DFT results

When the initial uptake of bis(diethylamino)silane after the inhibitor aniline (100 Pa; a full layer wherever it stays) on pristine W(110) compared to a-SiO<sub>2</sub> with a surface OH density of 4.1 per nm² (10 Pa precursor partial pressure) is calculated with transition-state theory on r2SCAN+rVV10 (no better than guessing on published processes) (remark: this method missed its lab check on sticking probabilities; first steps on ideal surfaces, not a film's selectivity; one patch of a glass that a learned potential made; the reference surface relaxed to a lower form; the slab has a lower form; this approach missed its lab check on selectivity; uptake on W(110) may be too high), the log10 of the ratio of the uptake rate on W(110) to that on SiO<sub>2</sub> at 150 °C is 0.3, the log10 of the ratio of the uptake rate on W(110) to that on SiO<sub>2</sub> at 250 °C is 1.5 and the log10 of the ratio of the uptake rate on W(110) to that on SiO<sub>2</sub> at 350 °C is 2.6.